First-principles data

Calculations on ordered Mg<sub>0.75</sub>Zn<sub>0.25</sub>S (space group #215) with GW (G₀W₀@r2SCAN) yield a calculated band-gap energy of 4.94 eV.
Calculations on Ag1 Ca1 Cl4 Na1 (space group #74) with HSE06 yield a calculated band-gap energy of 4.93 eV.
Calculations on Sc2 Se4 Sr1 (space group #10) with HSE06 yield a calculated band-gap energy of 1.60 eV.
Calculations on CaFeZrNbO7 (space group Cc) with HSE06 yield a calculated band-gap energy of 3.74 eV.
With HSE06, we obtain for Br6 Eu1 Na1 Rb2 (space group #225) a calculated band-gap energy of 1.59 eV.
With r2SCAN, we obtain for N4 Tb3 Y1 (space group #65) (remark: 4f levels left out) a calculated band-gap energy of 0.38 eV.
With HSE06, we obtain for C2 Pb1 Th3 (space group #194) a calculated band-gap energy of 0.00 eV.
With HSE06, we obtain for Ba2 Ge1 In1 Se5 (space group #36) a calculated band-gap energy of 0.00 eV.